DFT results

| compound | symmetry | case | functional | remark | result |
|---|---|---|---|---|---|
| SnZnS2 | P63mc | sheet, 4 layers | MS0 | doubtful | work function 3.37 eV |
| Sb₂Se₂Te | R3m | S dopant on a Te site (STe), substituted fraction x = 1/7 | MS1 | doubtful: it includes the strain energy of another functional's geometry | substitution energy E_sub -0.01 eV |
| Ti3NbGe5Si3 | P2 | neutral Nb-on-Ge antisite (next to 8 Ge, 2 Nb, 1 Si and 3 Ti), 36-atom cell | DFT (PBEsol) | - | near-Fermi-level density of states (DOS, window half-width ≈ 0.4 eV) 0.380 states/eV per atom |
| SrAgSi | I4̄m2 | neutral Sr vacancy (VSr) (next to 8 Ag and 4 Si), 30-atom supercell, elemental reference states | PET-OMAD-S (machine-learned potential) | - | E_form 2.90 eV |
| NaBiHf₂O₆ | C2/m | Cl dopant on an O site (ClO) (2-fold site), substituted fraction x = 1/18 | DFT (PBEsol) | - | calculated widest DOS gap near the Fermi level EF 1.968 eV; calculated energy gap between occupied and unoccupied states 0.622 eV |
| CuAlTiS₄ | Imma | neutral S vacancy (VS) (next to 1 Al, 1 Cu and 2 Ti), 28-atom simulation cell | r2SCAN meta-GGA | - | near-Fermi-level density of states (DOS, window half-width ≈ 0.4 eV) 0.340 states/eV per atom |
| AcOH | R-3m | neutral Ac vacancy, 24-atom cell, from the pure elements | PET-OMat-S (machine-learned potential) | - | E_form 10.77 eV |
| Y₈SbAs₃Te₄ | R3̄m | neutral Te vacancy (VTe) (site 1 of 2), 32-atom supercell, elemental reference states | DFT-LDA | doubtful: it includes the strain energy of another functional's geometry | E_form 4.16 eV |
| CaPd2In7 | I4/mmm | neutral In vacancy (10-fold site), 30-atom cell, from the pure elements | r2SCAN meta-GGA | - | E_form 1.98 eV |
| In₃AlGa₂As₃Sb₃ | P31m | - | PBE0 | - | calculated bandgap 1.19 eV |
| La₂TiMn₃B₄ | C222 | - | DFT (PBEsol) | - | magnetization M 0.20 μ_B/atom |
| Sc₂FeSiGe | C2/m | - | DFT-LDA | - | cell volume per atom 15.6 Å³/atom |
| AlSe | P6₃mc | atomically thin sheet, 4-layer | DFT-LDA | - | calculated bandgap 1.20 eV |
| Mn₃Fe₂Co | - | (010)-oriented slab, thickness: approx. 8 Å, indexing: ordered cell, substitution: Pt for outermost Mn | DFT (PBEsol) | doubtful | near-Fermi-level density of states (DOS, window half-width ≈ 0.2 eV) 1.158 states/eV per atom |
| ZrTi₂TaN₄ | P2/m | Sn dopant on a Zr site (SnZr), substituted fraction x = 1/4 | PET-OMAD-S (machine-learned potential) | - | substitution energy E_sub 6.07 eV |
| Mg₂PdO₄ | Cmmm | Ir dopant on a Pd site (IrPd), substituted fraction x = 1/4 | DFT (PBEsol) | - | calculated energy gap between occupied and unoccupied states 0.000 eV |
| Ru₂Cu₇Al₃ | P3m1 | neutral Al-on-Ru antisite (AlRu) (next to 4 Al, 9 Cu and 1 Ru), 36-atom supercell, elemental reference states | r²SCAN+SOC | - | E_form -1.17 eV |
| NbW2AlN4 | Pm | neutral N vacancy (site 2 of 4), 32-atom cell | r²SCAN-L | - | near-Fermi-level density of states (DOS, window half-width ≈ 0.4 eV) 0.340 states/eV per atom |
| epsilon-InSe | P-6m2 | Cu substituting for Se (site 1 of 2), 1 in 16 | r²SCAN+rVV10 | - | lattice parameter a 4.012 Å; lattice parameter c 16.29 Å; doped-site bond distance d_avg, averaged over the 3 nearest neighbours 2.683 Å; change in cell volume per atom -3.579 % |
| NbTe₂ | - | In dopant on a Nb site (InNb) in a sheet, substituted fraction x = 1/12 | r2SCAN meta-GGA | - | lattice parameter a 3.734 Å; thickness between the outermost atoms 3.877 Å; doped-site bond distance d_avg, averaged over the 6 nearest neighbours 3.028 Å; ΔA_atom/A_atom 1.123 % |
| Ca2MgO3 | P-3m1 | (11-20) surface, 8.1 Å film | rev-vdW-DF2 | - | VBM depth below vacuum 4.09 eV |
| La₃BiSe₂ (101̄0) | P3̄m1 | 15.2 Å thick | r2SCAN meta-GGA | - | work function 2.94 eV |
| La₂Pt₃InSi₄ | P4̄m2 | neutral Pt vacancy (VPt) (5-fold site), 30-atom supercell, elemental reference states | r2SCAN meta-GGA | - | E_form 2.75 eV |
| Ti₃TaNb | C2/m | - | HSE06 hybrid DFT | - | calculated bandgap 0.00 eV |